C32H30Cu2N6O6 (space group P-1)
functional: r2SCAN+rVV10
mean atoms-in-molecules (AIM) charge on N: -1.31 e
mean atoms-in-molecules (AIM) charge on H: 0.10 e
mean atoms-in-molecules (AIM) charge on Cu: 1.12 e
mean atoms-in-molecules (AIM) charge on C: 0.32 e
mean atoms-in-molecules (AIM) charge on O: -1.25 e

tetragonal Ag1 Ba1 Ge1 Li1 S4 (space group I-4)
functional: r²SCAN
mean atoms-in-molecules (AIM) charge on Li: 0.89 e
mean atoms-in-molecules (AIM) charge on Ag: 0.40 e
mean atoms-in-molecules (AIM) charge on Ba: 1.52 e
mean atoms-in-molecules (AIM) charge on Ge: 1.45 e
mean atoms-in-molecules (AIM) charge on S: -1.07 e

tetragonal Pd4Cu4Zn intermetallic (space group I4/mmm)
functional: r²SCAN
mean atoms-in-molecules (AIM) charge on Pd: -0.28 e
mean atoms-in-molecules (AIM) charge on Cu: 0.17 e
mean atoms-in-molecules (AIM) charge on Zn: 0.44 e

cubic KSrPd4 intermetallic (space group F-43m)
functional: r²SCAN
mean atoms-in-molecules (AIM) charge on K: 0.68 e
mean atoms-in-molecules (AIM) charge on Sr: 1.38 e
mean atoms-in-molecules (AIM) charge on Pd: -0.52 e

monoclinic SrMnF5 (strontium manganese fluoride) (space group C2/c)
functional: r2SCAN+U
mean atoms-in-molecules (AIM) charge on Sr: 1.76 e
mean atoms-in-molecules (AIM) charge on Mn: 2.03 e
mean atoms-in-molecules (AIM) charge on F: -0.76 e

TbTe3 (space group Cmcm)
functional: r2SCAN+rVV10
mean atoms-in-molecules (AIM) charge on Tb: 1.72 e
mean atoms-in-molecules (AIM) charge on Te: -0.57 e

Bi2SnS4 (space group C2/m)
functional: r2SCAN+rVV10
mean atoms-in-molecules (AIM) charge on Bi: 1.34 e
mean atoms-in-molecules (AIM) charge on Sn: 1.14 e
mean atoms-in-molecules (AIM) charge on S: -0.95 e

tetragonal HfPd5Ag2 intermetallic (space group I4/mmm)
functional: r²SCAN
mean atoms-in-molecules (AIM) charge on Hf: 1.87 e
mean atoms-in-molecules (AIM) charge on Pd: -0.40 e
mean atoms-in-molecules (AIM) charge on Ag: 0.08 e

cubic Ba2GaNbO6 (barium gallium niobium oxide) (space group Fm-3m)
functional: r²SCAN
mean atoms-in-molecules (AIM) charge on Ba: 1.58 e
mean atoms-in-molecules (AIM) charge on Ga: 2.00 e
mean atoms-in-molecules (AIM) charge on Nb: 2.81 e
mean atoms-in-molecules (AIM) charge on O: -1.33 e

tetragonal Mn1 O10 Si4 Sr1 (space group P4/ncc)
functional: r2SCAN+U
mean atoms-in-molecules (AIM) charge on Sr: 1.69 e
mean atoms-in-molecules (AIM) charge on Mn: 1.56 e
mean atoms-in-molecules (AIM) charge on Si: 3.35 e
mean atoms-in-molecules (AIM) charge on O: -1.66 e

tetragonal RhPt9Al2 intermetallic (space group P4/mmm)
functional: r²SCAN
mean atoms-in-molecules (AIM) charge on Rh: 0.31 e
mean atoms-in-molecules (AIM) charge on Pt: -0.52 e
mean atoms-in-molecules (AIM) charge on Al: 2.19 e

monoclinic CaAg2NpCl8 (calcium silver neptunium chloride) (space group P2/m)
functional: r2SCAN+rVV10
mean atoms-in-molecules (AIM) charge on Ag: 0.66 e
mean atoms-in-molecules (AIM) charge on Ca: 1.60 e
mean atoms-in-molecules (AIM) charge on Np: 2.31 e
mean atoms-in-molecules (AIM) charge on Cl: -0.65 e

monoclinic Br1 Fr2 N2 (space group C2/m)
functional: r2SCAN+rVV10
mean atoms-in-molecules (AIM) charge on Fr: 0.83 e
mean atoms-in-molecules (AIM) charge on N: -0.41 e
mean atoms-in-molecules (AIM) charge on Br: -0.83 e

orthorhombic YRuGe (yttrium ruthenium germanide) (space group Pnma)
functional: r²SCAN
mean atoms-in-molecules (AIM) charge on Y: 1.63 e
mean atoms-in-molecules (AIM) charge on Ru: -1.05 e
mean atoms-in-molecules (AIM) charge on Ge: -0.58 e

tetragonal Ta2Ni9Ge (tantalum nickel germanide) (space group P4/mmm)
functional: r²SCAN
mean atoms-in-molecules (AIM) charge on Ta: 1.35 e
mean atoms-in-molecules (AIM) charge on Ni: -0.31 e
mean atoms-in-molecules (AIM) charge on Ge: 0.05 e

MgNb2Ni9 (space group P4/mmm)
functional: r²SCAN
mean atoms-in-molecules (AIM) charge on Mg: 1.59 e
mean atoms-in-molecules (AIM) charge on Nb: 1.27 e
mean atoms-in-molecules (AIM) charge on Ni: -0.46 e

tetragonal ZrTi2In5 intermetallic (space group I4/mmm)
functional: r²SCAN
mean atoms-in-molecules (AIM) charge on Zr: 1.16 e
mean atoms-in-molecules (AIM) charge on Ti: 0.85 e
mean atoms-in-molecules (AIM) charge on In: -0.57 e

monoclinic ordered Na1.5Li0.5RuO3 (space group C2/m)
functional: r²SCAN
mean atoms-in-molecules (AIM) charge on Na: 0.87 e
mean atoms-in-molecules (AIM) charge on Li: 0.90 e
mean atoms-in-molecules (AIM) charge on Ru: 1.78 e
mean atoms-in-molecules (AIM) charge on O: -1.18 e

LaRu2SnP (space group P4/nmm)
functional: r²SCAN
mean atoms-in-molecules (AIM) charge on La: 1.54 e
mean atoms-in-molecules (AIM) charge on Ru: -0.56 e
mean atoms-in-molecules (AIM) charge on Sn: 0.13 e
mean atoms-in-molecules (AIM) charge on P: -0.54 e

cubic NaSi17 (sodium silicide) (space group Fd-3m)
functional: r²SCAN
mean atoms-in-molecules (AIM) charge on Na: 0.86 e
mean atoms-in-molecules (AIM) charge on Si: -0.05 e

Ru2GaSn (space group Fm-3m)
functional: r²SCAN
mean atoms-in-molecules (AIM) charge on Ru: -0.64 e
mean atoms-in-molecules (AIM) charge on Ga: 0.55 e
mean atoms-in-molecules (AIM) charge on Sn: 0.73 e

Ni3PtGa2 (space group Cmmm)
functional: r²SCAN
mean atoms-in-molecules (AIM) charge on Ni: -0.05 e
mean atoms-in-molecules (AIM) charge on Pt: -0.88 e
mean atoms-in-molecules (AIM) charge on Ga: 0.52 e

orthorhombic BaPd5Ga3 intermetallic (space group Cmcm)
functional: r²SCAN
mean atoms-in-molecules (AIM) charge on Ba: 1.32 e
mean atoms-in-molecules (AIM) charge on Pd: -0.51 e
mean atoms-in-molecules (AIM) charge on Ga: 0.41 e

monoclinic F2 Li3 O4 V2 (space group P21/m)
functional: r2SCAN+U
mean atoms-in-molecules (AIM) charge on Li: 0.90 e
mean atoms-in-molecules (AIM) charge on V: 2.06 e
mean atoms-in-molecules (AIM) charge on O: -1.26 e
mean atoms-in-molecules (AIM) charge on F: -0.91 e

orthorhombic Ca6MgCu2 intermetallic (space group Immm)
functional: r²SCAN
mean atoms-in-molecules (AIM) charge on Ca: 1.11 e
mean atoms-in-molecules (AIM) charge on Mg: -2.06 e
mean atoms-in-molecules (AIM) charge on Cu: -2.31 e

tetragonal B1 Fe1 N1 Y1 (space group P4/nmm)
functional: r²SCAN
mean atoms-in-molecules (AIM) charge on Y: 1.93 e
mean atoms-in-molecules (AIM) charge on Fe: 0.07 e
mean atoms-in-molecules (AIM) charge on B: 0.14 e
mean atoms-in-molecules (AIM) charge on N: -2.14 e

tetragonal Ti5Mn2Ga intermetallic (space group I4/mmm)
functional: r²SCAN
mean atoms-in-molecules (AIM) charge on Ti: 0.91 e
mean atoms-in-molecules (AIM) charge on Mn: -1.44 e
mean atoms-in-molecules (AIM) charge on Ga: -1.67 e

stannite-type Cu2MnGeTe4
functional: r2SCAN+rVV10
mean atoms-in-molecules (AIM) charge on Cu: 0.21 e
mean atoms-in-molecules (AIM) charge on Mn: 0.94 e
mean atoms-in-molecules (AIM) charge on Ge: 0.43 e
mean atoms-in-molecules (AIM) charge on Te: -0.44 e

tetragonal WCoPt2 intermetallic (space group I4/mmm)
functional: r²SCAN
mean atoms-in-molecules (AIM) charge on W: 1.13 e
mean atoms-in-molecules (AIM) charge on Co: 0.30 e
mean atoms-in-molecules (AIM) charge on Pt: -0.72 e

cubic Fr2MnCl6 (francium manganese chloride) (space group Fm-3m)
functional: r2SCAN+U+rVV10
mean atoms-in-molecules (AIM) charge on Fr: 0.89 e
mean atoms-in-molecules (AIM) charge on Mn: 1.67 e
mean atoms-in-molecules (AIM) charge on Cl: -0.57 e

AuTe2S (space group P-1)
functional: r2SCAN+rVV10
mean atoms-in-molecules (AIM) charge on Au: -0.25 e
mean atoms-in-molecules (AIM) charge on Te: 0.41 e
mean atoms-in-molecules (AIM) charge on S: -0.58 e

LaMgRh (space group Pnma)
functional: r²SCAN
mean atoms-in-molecules (AIM) charge on La: 1.23 e
mean atoms-in-molecules (AIM) charge on Mg: 1.35 e
mean atoms-in-molecules (AIM) charge on Rh: -2.59 e